First-principles data

With transition-state theory on optB88-vdW//r²SCAN+rVV10, we obtain for the reaction Hf(NMe2)4 → HfC8H24N4(H)* (in which the surface's O-H bond parts, with what it took from the surface in brackets; Hf(NMe2)4 = tetrakis(dimethylamido)hafnium) at a full inhibitor layer of isopropanol (bound by iPrOH + OH* → C3H7O* + H2O; 5.0 per nm²) on amorphous HfO2 with 6.7 OH/nm² (1.19 nm² supercell, gas pressure 10 Pa) (remark: not checked against measurements; one patch of a glass that a learned potential made; with estimated vibrations) an Arrhenius activation energy of the reaction from the adsorbed state at 250 °C of 2.15 eV, a decadic logarithm of the rate coefficient in s⁻¹ for reaction out of the adsorbed state at 250 °C of -10.8 and a lg(rf / s⁻¹) per site, reverse reaction excluded, T = 250 °C of -17.3. Calculations on the reaction Ru(tmm)(CO)3 → Ru(tmm)(CO)2* + CO* (Ru(tmm)(CO)3 = tricarbonyl(trimethylenemethane)ruthenium) at a full inhibitor layer of CF3C2H4SH (bound by CF3C2H4SH → C3H4SF3* + ½ H2; 5.6 per nm²), less one molecule per cell, on bare (100) face of TiN (1.78 nm² supercell, gas pressure 10 Pa) with transition-state theory on r²SCAN+rVV10 (remark: not checked against measurements; a structure isn't fully relaxed; from a constrained structure, not a true saddle; its electronic state is in doubt; with estimated vibrations) yield an Arrhenius activation energy of the reaction from the adsorbed state at 250 °C of 2.92 eV, a log10 of the first-order pre-exponential factor for reaction of the adsorbed species in s⁻¹ at 250 °C of 11.3 and a decadic logarithm of the rate coefficient in s⁻¹ for reaction out of the adsorbed state at 250 °C of -16.8.